- RbFeSe2 (space group No. 15), +1.6% biaxial strain in the (010) plane, other dimensions held: DFT-PBEsol magnetic moment per atom 0.00 μ_B/atom
- Cd6Te5Se (space group No. 8): PET-OMat-S (machine-learned potential) E_f -0.48 eV per atom